Calculated properties

Al2PAs (R3m), +3% biaxial strain in the (0001) plane; PBEsol; static dielectric constant: 11.5
rock-salt AgCl (Fm-3m); LDA; static dielectric constant: 11.4 [experiment: static permittivity 11.1]
Ga4AlAs5 (I-4); PBEsol (remark: doubtful); static dielectric constant: 15.4
zinc-blende ZnS, +2% biaxial strain in the (001) plane; LDA; static dielectric constant: 9.0 [experiment: unstrained ZnS (β, F-43m): static permittivity 8.6 (300 K)]